Computed values

Fe₃GeNb₂ (P6₃/mmc) / r2SCAN / occupation n_4d per Nb atom 4.4 / niobium 4d band centre (filled states only, Fermi level at zero) -2.29 eV / occupation n_3d per Fe atom 6.7 / iron 3d band centre (filled states only, Fermi level at zero) -2.73 eV / occupation n_4s per Ge atom 1.3 / germanium 4s band centre (filled states only, Fermi level at zero) -9.92 eV
CePb₇Y₂ (Cmmm) / r2SCAN / N(EF) 0.56 per eV per atom
Cl₈Cs₃KRb₄ (R3̄m) / r2SCAN+rVV10 / effective hole mass parallel to the ab plane 5.2 m_e / m*h,∥c 5.6 m_e
Zn3MnO4 (I-42m) / r2SCAN+U / B/G 3.99 / P-wave velocity VP 5.94 km s⁻¹ / transverse sound velocity 2.57 km s⁻¹ / mean sound speed 2.91 km s⁻¹ / Debye temperature θD 376 K / amorphous limit of the lattice thermal conductivity 1.2 W/(m K)
rhombohedral tricalcium silicate (R3m) / GW (G0W0 from r2SCAN) / calculated E_gap 5.70 eV
GdO₂Rb (R3̄m) / r2SCAN shifted to the HSE06 gap / direct absorption edge (α = 1 μm⁻¹) 5.14 eV / calculated E_onset − Eg 0.18 eV / direct absorption edge (α = 10 μm⁻¹) 5.44 eV / coefficient of direct absorption for 589 nm light 0.00 per μm / ideal solar cell efficiency η (thickness L = 0.5 μm, direct absorption) 0.0 %
Ag7PSe6 (P213) / r2SCAN / E_hull 0.0 meV/atom / cohesive energy 2.93 eV per atom / density 6.59 g/cm^3
YPt2Ga3 (C2/m) / r2SCAN / D(EF) with spin-orbit interaction 0.40 per eV per atom
cobalt phosphoselenide (Pbca) / r2SCAN / Vzz at the Co nucleus -2.23 ×10²¹ V/m² / asymmetry parameter of the electric field gradient at Co 0.28 / size of the Co NMR quadrupolar coupling CQ 22.7 MHz / Co NQR frequency ν_NQR (highest line) 4.82 MHz / Vzz at the P nucleus 9.86 ×10²¹ V/m² / asymmetry parameter of the electric field gradient at P 0.11
As₂BaGeO₈ (C2/m) / r2SCAN / pressure coefficient of the band gap dE_g/dP 57.4 meV/GPa / calculated derivative of the band gap with respect to ln V -3.43 eV / calculated aV (lowest direct gap) -2.36 eV / bulk modulus 59.8 GPa
HNa₄O₅V (Pnma) / r2SCAN / ⟨q_Bader⟩(Na) 0.88 e / ⟨q_Bader⟩(V) 2.21 e / ⟨q_Bader⟩(O) -1.25 e / ⟨q_Bader⟩(H) 0.51 e
La2NiGaO6 (C2/m) / HSE06 / magnitude of the largest Ni magnetic moment within atomic spheres 0.93 μ_B
GeLa₃NiS₇ (P1) / r2SCAN / m*_DOS (electrons) 6.6 m_e / Nc at 300 K 4.3e+20 per cm³ / CB1–CB2 separation within the CBM spin channel 0.34 eV / hole effective mass mp* 27 m_e / density-of-states mass md* for holes 9.5 m_e / valence band effective density of states Nv at 300 K 7.4e+20 per cm³
Ba₂Ga₃InMg₄ (P4̄m2) / r2SCAN / mean imaginary part of the interband dielectric function from 800 to 2500 nm 26
Al₃CuSc₃Sn₂ (P6̄2m) / r2SCAN / Sc 3d contribution to N(EF) in states per eV per Sc atom 0.83 / Cu 3d contribution to N(EF) in states per eV per Cu atom 0.13 / Al 3p contribution to N(EF) in states per eV per Al atom 0.20 / Sn 5s contribution to N(EF) in states per eV per Sn atom 0.015 / Sn 5p contribution to N(EF) in states per eV per Sn atom 0.23
CaF₆Rh (R3̄) / r2SCAN / magnetic moment 0.12 Bohr magnetons per atom
BPd₄ (C2/c) / r2SCAN / V/N 13.6 Å^3/atom
CsKS₃Sn (C2/m) / HSE06 / calculated E_gap 3.40 eV
Al₃Pd₂Sr₄ (C2/m) / r2SCAN / Vzz at the Pd nucleus 5.65 ×10²¹ V/m² / asymmetry parameter of the electric field gradient at Pd 0.64 / size of the Pd NMR quadrupolar coupling CQ 90.1 MHz / Pd NQR frequency ν_NQR (highest line) 25.3 MHz
CrCs₂LiO₄ (Cc) / r2SCAN+U shifted to the HSE06 gap / refractive index n (λ → ∞) 1.79 / clamped-ion dielectric permittivity ε(∞) 3.21 / 589 nm refractive index 1.86 / double refraction at long wavelengths 0.046 / optical birefringence at 589 nm 0.090 / direct absorption edge (α = 1 μm⁻¹) 2.50 eV
FeMn₂Pd₈ (C2/m) / r2SCAN / elastic constant C11 263 GPa / elastic constant C12 140 GPa / elastic constant C13 96.8 GPa / elastic constant C22 207 GPa / elastic constant C23 141 GPa / elastic constant C33 264 GPa
Cu₃PtSr₂ (Pmm2) / r2SCAN / ε″ (interband, 0.5 eV) 39 / ε″ (interband, 0.75 eV) 13 / ε″ (interband, 1 eV) 11 / ε″ (interband, 1.25 eV) 12 / ε″ (interband, 1.5 eV) 13 / ε″ (interband, 2 eV) 11
NaBH4 (P42/nmc) / r2SCAN shifted to the HSE06 gap / direct absorption edge (α = 1 μm⁻¹) 8.17 eV / calculated E_onset − Eg 0.55 eV / direct absorption edge (α = 10 μm⁻¹) 8.44 eV / coefficient of direct absorption for 589 nm light 0.00 per μm / ideal solar cell efficiency η (thickness L = 0.5 μm, direct absorption) 0.0 %
Ga₄SnTe₇ (Pc) / r2SCAN / Eg (r2SCAN, no SOC) 1.32 eV
F₁₀K₄Mg₃ (I4/mmm) / r2SCAN / E_form -3.50 eV per atom
BaAu2 (P6/mmm) / r2SCAN / ⟨q_Bader⟩(Ba) 1.38 e / ⟨q_Bader⟩(Au) -0.69 e
Sc3Hf2Co2 (C2/m) / r2SCAN / D(EF) with spin-orbit interaction 0.82 per eV per atom / cohesive energy with SOC 4.90 eV per atom
Ni3Pt (C2/m) / r2SCAN / optical absorption per unit volume of a small spherical particle in water between 400 and 700 nm 14 μm²/μm³ / optical absorption per unit volume of a small spherical particle in water between 700 and 1350 nm 3.3 μm²/μm³
V(C₄O₄)F·2H₂O (P2₁/c) / r2SCAN+U+rVV10 / B/G 1.64 / P-wave velocity VP 5.34 km s⁻¹ / transverse sound velocity 3.10 km s⁻¹ / mean sound speed 3.44 km s⁻¹ / Debye temperature θD 476 K / amorphous limit of the lattice thermal conductivity 1.4 W/(m K)
Ge₄Ir₃Y₂ (Cmce) / r2SCAN / E_form -0.80 eV per atom
Al₉Ir₃La₂ (Cmcm) / r2SCAN / E_form -0.89 eV per atom
Cu₃FeNa₄O₈ (R3̄m) / r2SCAN+U / E_form -1.33 eV per atom